According to optB86b-vdW on r2SCAN geometries, vacancy-mediated Fe diffusion in hexagonal titanium (P6₃/mmc, #194) (on Ti's site, paired with a vacancy of Ti) has a Fe magnetic moment at the saddle point of 1.82 μB.

According to HSE06+D3(BJ), an O dangling bond (backed by one Hf) with added H near the interface of amorphous HfO2 on monolayer MoS2 (2.0 Å into the amorphous HfO2 from interface 1) (remark: one site in one model; a lower structure may be missing; not checked against measurements) has a binding energy with respect to atomic H (positive = exothermic binding), q = 0 → 0 of 5.33 eV, a passivation energy relative to a free H atom (positive for binding), E_F at the valence-band edge of monolayer MoS₂ of 4.39 eV, an E_bind (free H atom reference, >0 = bound), E_F at midgap of single-layer MoS₂ of 5.11 eV and an E_bind (free H atom reference, >0 = bound), E_F = E_CBM of single-layer MoS₂ of 4.05 eV.

According to ωB97M-V/C-PCM//B3LYP-D4, oxidation in aqueous solution of the Si-Si bond in SiH(OH)-Si on an edge of a ten-silicon-atom cage capped with H, mimicking a (100) face, by CH3C(O)OOH together with HF (3 further explicit waters, etchant at 1 mol/L, its parts already together, multistep oxidation) (remark: this method missed its lab check) has a ΔG_RC relative to isolated reactants (T = 25 °C) of 29.6 kJ/mol, a ΔG_TS1 referenced to the separate reactants (Si–O bond making and H transfer, T = 25 °C) of 81.9 kJ/mol, a G(adduct intermediate) − G(separated reactants) at 25 °C of 75.3 kJ/mol, a ΔG(TS2) vs. separated reactants (Si–O forming, Si–Si and O–O breaking, 25 °C) of 86.2 kJ/mol and a Gibbs free energy of the product complex relative to the separated reactants at 25 °C of -478.2 kJ/mol.

At the r2SCAN+rVV10 level, Cl2 adsorbed on hydroxylated monoclinic HfO2(001), with 7.6 bridging OH per nm² (coverage 0.95 per nm², intact) shows an adsorbate charge state from Bader charge analysis (net charge, electron gain negative) of -0.14 e and a ΔE_vac on adsorption of 0.14 eV.

At the HISS level, near-interface N_O in an a-HfO₂/a-InGaZn₄O₇ stack (1.7 Å into the amorphous HfO2 from interface 2, at a site bonded to 3 Hf) (remark: one site in one model; a metastable level in HSE06; includes a wider rearrangement of the stack; not converged with the cell's size; its depth differs with its charge; the same calculation in HSE06 missed its lab check) shows a defect level (+3/+2) above E_V of a-InGaZn₄O₇ of 2.62 eV and a defect level (+2/+1) above E_V of a-InGaZn₄O₇ of 2.09 eV.

According to optB88-vdW//rev-vdW-DF2, ZrCl₄* → ZrCl₃* + Cl* on the Al-terminated D0₂₃ ZrAl₃(110) surface (remark: this method puts whole depositions too far uphill) has a reaction energy E_rxn, non-interacting separate adsorbates of 0.49 eV.

At the r2SCAN level, a Zr substitutional on Ga in gallium monophosphide (in its lowest form at each charge) (remark: not checked against measurements) shows an elastic dipole P at charge -1, Fermi level at the valence band maximum, with P_ij = P δ_ij (positive for expansion of the host) of 6.8 eV.

At the level of a mean-field microkinetic model on optB88-vdW//rev-vdW-DF2 (worse than guessing on published processes), Rh grown on Rh(100) by thermal MeCpRh(CHD)/O₃/H₂ ALD (doses: 10 Pa for 2 s then 100 Pa for 10 s then 100 Pa for 10 s, with 5 s purges, chd: 1,3-cyclohexadiene) (remark: this model missed its lab check; the model has no sink for the precursor's carbon, so any that stays limits growth; saturation is unsure, as dense layers rebuild the surface; self-limited growth; the cycles swing, perhaps falsely, and their mean is taken) shows a net Rh gain per ALD cycle at a substrate temperature of 200 °C of 1.9 atoms/nm².

According to r2SCAN + Landauer transport, the Ru-doped Σ3 (111)[11̄0] coherent twin grain boundary of fcc Ir (substituting for Ir, 1.3 solute atoms per nm²) (remark: this method missed its lab check on pure metals' clean boundaries; the solute hardly binds there; the solute's site lies off the boundary plane; may not be converged) has an additional specific resistance due to the solute of 0.004 fΩ m², a specific resistance (resistance × area) of 0.102 fΩ m², a ⟨R⟩, average electron reflection probability of 16.2 % and an area-normalized Landauer conductance of 1.589 ×10¹⁵ S/m².

At the HSE06 level, an O atom in an interstitial position near the boundary between monoclinic HfO₂(001) and amorphous SiO₂ (2.1 Å into the monoclinic HfO2 from interface 1, bonded to 1 O at charge +2, bonded to 1 Hf + 2 Si at charge -2) (remark: one site in one model; a metastable level; includes a wider rearrangement of the stack; the defect moves or rebonds away from this site; not converged with the cell's size; this method missed its lab check; includes rebonding) shows a mass-weighted atomic displacement on charge capture or emission, ΔQ (0/-1) of 22.0 amu^½ Å.

According to r2SCAN on HSE06 geometries, a Tc substitutional on Al in corundum (aluminium oxide) (charge +3, spin 1/2, about C1 symmetry, nucleus: O with 1 Tc at 1.85 Å and 3 Al at 1.93 to 2.13 Å, 1.85 Å from the atom with the most spin) (remark: in a test radical the isotropic part was over 25% off the all-electron value) has an isotropic hyperfine parameter a for ¹⁷O of -11.8 MHz and a uniaxial hyperfine constant b of the oxygen-17 nucleus (A∥ = a + 2b) of -18.3 MHz.

At the optB88-vdW//rev-vdW-DF2 level, MoO₂Br₂* + SiI₃* -> MoO₂Br* + SiBrI₃* on Si-terminated Mo₅Si₃ (110) (remark: the same calculation in rev-vdW-DF2 missed its lab check; close to its periodic image, so may depend on the cell's size; the barrier may be far too high, as the top wasn't joined to the reactant; no saddle, as the path falls straight to the products) shows a top of the proposed energy profile, referenced to the individually adsorbed reactants of 0.41 eV.

At the HSE06-D3//r2SCAN+rVV10 level, CH4 adsorbed on Si(100)-(2×1), with one Br on each dimer atom (coverage 0.85 per nm², intact) (remark: not checked against measurements) shows an E_ads (negative for stable adsorption) of -0.13 eV.

At the r2SCAN with half a core hole level, an O atom (neighbours Ga at 1.80 Å (which has 4 O), Zn at 1.91 Å (2 O), In at 2.12 Å (5 O); 3.22 Å from the defect) at an O vacancy (charge 0; the missing O was bonded to 2 In, 1 Ga and 1 Zn; nearest metals Ga at 1.6 Å, Zn at 1.7 Å, In at 2.5 Å, In at 3.2 Å and Ga at 3.8 Å) in InGaZnO₄ (amorphous, low density, 5.24 g/cm³) (1 eV broadening, energy scale calibrated to ZnO's measured peak) (remark: not checked against measurements; a learned potential made the glass) shows an O K-edge XANES peak height (absolute cross section, peak 1 of 2) of 1.01 Mb and a maximum cross-section σ_max of O K-edge absorption peak 2 of 2 of 0.86 Mb.

At the r2SCAN ΔSCF on HSE06 geometries level, an O atom (bonded to 2 Si at 1.61 to 1.63 Å with an angle of 150°; 2.5 Å from the defect's centre; 0.2 Å into the amorphous SiO2 from the interface) at interstitial H (charge +1; 1.3 Å into the Si from the interface) in a stack of SiO₂ film on the Si(110) substrate (remark: atoms' shifts narrowly missed their lab check; one small model of the interface) shows an O 1s chemical shift from the average binding energy in the bulk-like region of the amorphous SiO₂ in the absence of the defect of -0.12 eV.

At the r2SCAN level, Pca2₁ HfO₂ with 6.25% Sc on cation sites, compensated by vacancies on 1.56% of O sites ((111) film at +3% biaxial strain, one quasi-random Hf30Sc2O63 cell, uniform polarization reversal through the tetragonal structure) (remark: not checked against measurements; the tetragonal structure is distorted) shows a polarization switching barrier of 29.3 meV per formula unit, a ΔE between final and initial polarization states, E_final − E_initial, with dopants kept on their original sites of 11.0 meV per formula unit and a half of the polarisation reversal 2P_s along the c-axis of 37.4 μC cm⁻².

According to r2SCAN ΔSCF on r2SCAN+rVV10 geometries, a Pd atom (in a molecule with no bond to the surface; bonded to 4 O) of intact adsorbed Pd(acac)2 on silanol-terminated SiO₂ (α-cristobalite, (101) face) with 4.9 single ≡Si–OH sites per nm² (coverage 0.61 per nm²) (remark: its lab check passed, but had no case like this; its calibration, in a metal, may not carry over; less sure for a transition metal in a compound) has a Pd 3d5/2 binding energy (referenced to the vacuum level of the adsorbate-free surface, calibrated to one measured line) of 344.03 eV.

According to PBEsol ΔSCF on r2SCAN+rVV10 geometries, an O atom (in C2H7O3Sn; bonded to C and Sn) of the adsorbed product of the step O-Sn(OMe)3* + H2O → O-Sn(OH)(OMe)2* + MeOH (earlier: Sn(OMe)4 monomer binds at O-H and loses OMe as MeOH) on hydroxylated w-ZnO(0001) with a bridging OH coverage of 5.6 nm⁻² (coverage 0.92 per nm²) (remark: its lab check passed, but had no case like this; the slab has an unscreened polarization field; the slab's own field lowers the top's lines by roughly 0.2 eV against the substrate's; the product may have lower forms) has an O 1s binding energy (referenced to the vacuum level of the adsorbate-free surface, calibrated to one measured line) of 534.30 eV and a ΔE_B(O 1s) relative to the substrate line of 0.78 eV.

At the LAK on r2SCAN geometries level, an O atom (bonded to 1 In and 2 Ga; 3.71 Å from the defect) at an O vacancy holding two H (charge 0; as two H on metals; the missing O was bonded to 1 In, 2 Ga and 1 Zn; nearest metals Ga at 1.7 Å, Zn at 1.8 Å, In at 2.2 Å, Ga at 3.1 Å and In at 3.7 Å) in amorphous multicomponent oxide with In, Ga and Zn cations in a mole ratio of 2:1:1 (remark: such values missed their lab check; a learned potential made the glass) shows a ¹⁷O quadrupolar coupling constant C_Q of -4.23 MHz.

At the r2SCAN+rVV10 level, Hf/C co-substituted B1-Al₀.₇₅Sc₀.₂₅N (Hf on 4.17% of cation sites, C on 4.17% of anion sites) (stress-free, one quasi-random Al34Sc12Hf2C2N46 cell) shows an effective coordination number of N of 5.8, a d_mean(N), bond length of 2.090 Å, an effective coordination number of C of 5.8 and a d_mean(C), bond length of 2.111 Å.

According to HSE06 on r2SCAN geometries, an O atom (bonded to 1 In, 1 Ga and 1 Zn; to 1 In, 1 Ga and 2 Zn without the defect; 2.85 Å from the defect) at an O vacancy holding one H (charge -1; as H on metal; the missing O was bonded to 1 In and 2 Zn; nearest metals Zn at 1.8 Å, Zn at 2.0 Å, In at 2.1 Å, In at 3.3 Å and Ga at 3.4 Å) in amorphous multicomponent oxide with In, Ga and Zn cations in a mole ratio of 3:1:2 (remark: such values missed their lab check; a learned potential made the glass; it may ionize in a larger cell; metals trap two of the electrons, and in HSE06 such forms are almost never as stable as charge +1) has a ¹⁷O quadrupolar coupling constant C_Q of 4.46 MHz.

At the r2SCAN level, cleavage on the (10-10) plane of IrAl3 (P63/mmc) (Na3As-type structure, a cut that shares one atomic plane's atoms between the two sides, with Al outermost on both sides) (remark: this cut was chosen for its relaxed work, and a flat one may break fewer bonds) shows a decohesion stress at 0.15 Å opening without atomic relaxation of 12.8 GPa, a decohesion stress at 0.3 Å opening without atomic relaxation of 18.8 GPa, a decohesion stress at 0.45 Å opening without atomic relaxation of 20.7 GPa, a decohesion stress at 0.6 Å opening without atomic relaxation of 20.2 GPa, a decohesion stress at 0.8 Å opening without atomic relaxation of 17.8 GPa and a decohesion stress at 1.05 Å opening without atomic relaxation of 12.5 GPa.

According to optB88-vdW//rev-vdW-DF2, Ti(CH₃NCH₂)(N(CH₃)₂)Cl₂ on Ti₅Si₃(0001) with mixed Si–Ti termination (remark: the same calculation in rev-vdW-DF2 missed its lab check; the program warned about an electronic state; some starts fell apart, so it may be short-lived) has a formation energy w.r.t. Ti(s) + CH₄(g) + NH₃(g) + HCl(g) + H₂(g) of -3.50 eV.

According to r2SCAN on HSE06 geometries, a Ga substitutional on In next to a Mg substitutional on In in bixbyite indium sesquioxide (Ia3̄, #206) (charge 0, spin 1/2, on the In site with 6 O at a mean 2.18 Å and the In site with 6 O at a mean 2.19 Å, about C1 symmetry, nucleus: In with 5 O at 2.11 to 2.20 Å, 2.57 Å from the atom with the most spin) (remark: a lower, rearranged state exists) has an indium-115 quadrupole coupling constant eQV_zz/h of -131 MHz and a net unpaired spin inside the atomic Voronoi polyhedron of -0.004 electrons.